- GaN, Liᵢ, in the q = +1 charge state: r2SCAN distance from Li to N (the 4th to 6th nearest N) 2.58 Å, stretching force constant between Li and N (the 4th to 6th nearest N) -0.9 eV/Å²
- amorphous InGaZnO4, Ga atom (bonded to 4 O; 2.98 Å from the defect) at an O vacancy holding two H (charge +2; as one H on metal and a hydroxyl; the missing O was bonded to 2 Ga and 1 Zn; nearest metals Ga at 1.8 Å, Ga at 1.9 Å, Zn at 2.5 Å, Zn at 3.9 Å and Ga at 3.9 Å): HSE06 on r2SCAN geometries (remark: such values missed their lab check; a learned potential made the glass) quadrupole coupling C_Q of ⁷¹Ga -20.1 MHz
- neutral Ca atom interacting with a neutral Rb atom in vacuum, putative electronic ground state: scalar-relativistic r2SCAN energy of the next electron configuration found above the lowest (0.25 Å apart) 0.85 eV, energy of the next electron configuration found above the lowest (0.3 Å apart) 0.57 eV, energy of the next electron configuration found above the lowest (0.35 Å apart) 0.18 eV, energy of the next electron configuration found above the lowest (0.7 Å apart) 0.36 eV, energy of the next electron configuration found above the lowest (0.8 Å apart) 0.25 eV, energy of the next electron configuration found above the lowest (0.9 Å apart) 0.01 eV
- α-cristobalite SiO₂(101) with 4.9 Q3 silanols (single Si-OH) per nm², reaction O-Hf(C5H5)(NMe2)2* + NH3 → O-Hf(C5H5)(NH2)(NMe2)* + HNMe2 (co-reactant's ligand exchange; following O-H* + HfCp(NMe2)3 → O-Hf(C5H5)(NMe2)2* + HNMe2; the grafted Hf is bonded to one O of the surface), A = 1.63 nm² per surface cell: transition-state theory on rev-vdW-DF2//r2SCAN+rVV10 (remark: r2SCAN+rVV10 missed its lab check on barriers; a higher saddle may lie on the way; a lower path may exist) log10 of the rate of crossing the barrier in s⁻¹ (from the gas at 1 Torr, per free site, 100 °C) -4.5, log10 of the rate of crossing the barrier in s⁻¹ (from the gas at 1 Torr, per free site, 200 °C) -3.1, log10 of the rate of crossing the barrier in s⁻¹ (from the gas at 1 Torr, per free site, 300 °C) -2.2, log10 of the rate of crossing the barrier in s⁻¹ (from the gas at 1 Torr, per free site, 400 °C) -1.6, log10 of the rate constant of crossing the barrier in s⁻¹ (from the adsorbed state, 100 °C) -2.4, log10 of the rate constant of crossing the barrier in s⁻¹ (from the adsorbed state, 200 °C) 0.7
- Al₂Ca [Fd-3m], randomly distributed Al vacancies, concentration 9% on the aluminum sublattice, 5.9 per 100 sites overall: PBEsol density 2.37 g/cm³, volume change from the perfect crystal with as many sites (uncertain by 0.5 points or more) -0.3 %
- bare W(110), reaction [C2H3O2]* + Mo(cht)(CO)3 → [C2H3O2]Mo(cht)(CO)2* + CO (Mo(cht)(CO)3 = tricarbonyl(cycloheptatriene)molybdenum) at a full inhibitor layer of acetic acid (bound by AcOH → C2H3O2* + ½ H2; 7.4 per nm²), less one molecule per cell,, 1.48 nm² cell: r2SCAN+rVV10 (remark: not checked against measurements) reaction energy (from the separated reactants to the adsorbed products) 1.54 eV, reaction energy (from the separated reactants to the separated products) 1.67 eV
- bare Ru(0001), ordered monolayer of the carboxylic acid C11H5F17O2 (R-COOH → RCOO* + ½ H2, R = 1H,1H,2H,2H-perfluorodecyl), 2.27 molecules per nm², 1 per cell: rev-vdW-DF2 (remark: this kind of calculation missed its lab check) monolayer thickness (from the uncoated surface's top atom to the molecules', not counting H) 11.8 Å
- wurtzite Zn0.67Mg0.33O with Sc on 4.17% of the cation sites and compensating vacancies on 2.08% of the cation sites, stress-free, one quasi-random Zn29Mg16Sc2O48 cell: LDA (remark: the same calculation in r2SCAN+rVV10 missed its lab check) optical permittivity perpendicular to c 3.92, optical permittivity along c 4.02